Computed values

lone Co adatom on the Sb-alloyed Cu(111) surface, with Sb in 25% of top-layer sites by DFT-PBEsol (remark: the same calculation in r2SCAN+rVV10 missed its lab check on metal adatoms; the added element's arrangement is assumed) -> ΔE_ads from the free atom (negative = exothermic) -3.222 eV